| compound | space group | functional | result |
|---|---|---|---|
| Sc2Ni3Al9 | C2/c | r2SCAN meta-GGA | second-order elastic constant C46 5.3 GPa |
| C₁₂H₃₂Cl₂CuN₄O₈ | P-1, triclinic | r2SCAN+rVV10 | second-order elastic constant C45 -0.2 GPa; second-order elastic constant C46 0.1 GPa; second-order elastic constant C56 -0.1 GPa |
| strontium gallium oxide SrGa₄O₇ | C2/c, monoclinic | r2SCAN meta-GGA | second-order elastic constant C46 7.6 GPa |
| C₂₆H₂₀N₂O₂S₄ | P-1, triclinic | r2SCAN+rVV10 | second-order elastic constant C44 2.3 GPa; second-order elastic constant C55 6.3 GPa; second-order elastic constant C66 7.1 GPa; second-order elastic constant C14 -0.9 GPa; second-order elastic constant C15 1.3 GPa; second-order elastic constant C16 -7.8 GPa |
| Y2SiO4(CO3) | P-1 | r2SCAN meta-GGA | second-order elastic constant C11 261 GPa; second-order elastic constant C12 67.2 GPa; second-order elastic constant C13 86.8 GPa; second-order elastic constant C22 255 GPa; second-order elastic constant C23 89.0 GPa; second-order elastic constant C33 242 GPa |
| magnesium iron oxide MgFeO₃ | R-3, rhombohedral | r2SCAN+U | second-order elastic constant C15 5.2 GPa |
| hannayite ((NH₄)₂Mg₃(HPO₄)₄·8H₂O) | - | r2SCAN+rVV10 | second-order elastic constant C44 23.5 GPa; second-order elastic constant C55 21.0 GPa; second-order elastic constant C66 21.0 GPa; second-order elastic constant C14 1.9 GPa; second-order elastic constant C15 -2.6 GPa; second-order elastic constant C16 -0.5 GPa |
| erbium tungsten carbide ErWC₂ | Pnma, orthorhombic | r2SCAN meta-GGA | second-order elastic constant C44 128 GPa; second-order elastic constant C55 145 GPa; second-order elastic constant C66 132 GPa |
| SeS₂ (selenium disulfide) | C2, monoclinic | r2SCAN+rVV10 | second-order elastic constant C44 8.7 GPa; second-order elastic constant C55 23.8 GPa; second-order elastic constant C66 3.4 GPa; second-order elastic constant C15 -10.0 GPa; second-order elastic constant C25 2.2 GPa; second-order elastic constant C35 -32.8 GPa |
| Nb2Ga3 | Fdd2 | r2SCAN meta-GGA | second-order elastic constant C44 79.6 GPa; second-order elastic constant C55 87.3 GPa; second-order elastic constant C66 79.5 GPa |
| magnesium iron tin oxide MgFe₂SnO₆ | R3, rhombohedral | r2SCAN+U | second-order elastic constant C11 328 GPa; second-order elastic constant C12 148 GPa; second-order elastic constant C13 115 GPa; second-order elastic constant C33 286 GPa; second-order elastic constant C44 83.5 GPa; second-order elastic constant C14 12.8 GPa |
| indium gallium oxide InGa₃O₆ | Cm, monoclinic | r2SCAN meta-GGA | second-order elastic constant C11 177 GPa; second-order elastic constant C12 71.1 GPa; second-order elastic constant C13 79.0 GPa; second-order elastic constant C22 236 GPa; second-order elastic constant C23 50.1 GPa; second-order elastic constant C33 194 GPa |
| intermetallic TiIrPdZn | I-4m2, tetragonal | r2SCAN meta-GGA | second-order elastic constant C11 276 GPa; second-order elastic constant C12 165 GPa; second-order elastic constant C13 181 GPa; second-order elastic constant C33 272 GPa; second-order elastic constant C44 109 GPa; second-order elastic constant C66 131 GPa |
| KNpS₂O₈ | P-1, triclinic | r2SCAN meta-GGA | second-order elastic constant C24 -8.6 GPa; second-order elastic constant C25 -2.5 GPa; second-order elastic constant C26 8.1 GPa; second-order elastic constant C34 -7.7 GPa; second-order elastic constant C35 -8.9 GPa; second-order elastic constant C36 -4.0 GPa |
| bismuth sulfide Bi₅S₇ | C2/m, monoclinic | r2SCAN+rVV10 | second-order elastic constant C11 61.1 GPa; second-order elastic constant C12 48.8 GPa; second-order elastic constant C13 25.9 GPa; second-order elastic constant C22 79.2 GPa; second-order elastic constant C23 29.9 GPa; second-order elastic constant C33 61.4 GPa |
| C20H8F12N2O8Ru2 | P-1 | r2SCAN+rVV10 | second-order elastic constant C45 -0.7 GPa; second-order elastic constant C46 -0.8 GPa; second-order elastic constant C56 1.5 GPa |